Hf5In (P4/mmm) was studied in PET-MAD-S 1.6 (machine-learned potential) (remark: doubtful: the cell is unstable against strain in DFT), where its elastic stiffness coefficient c11 equals 66.56 GPa, its elastic stiffness coefficient c12 equals 128.3 GPa, its elastic stiffness coefficient c13 equals 78.46 GPa, its elastic stiffness coefficient c33 equals 143.9 GPa and its elastic stiffness coefficient c44 equals 67.05 GPa.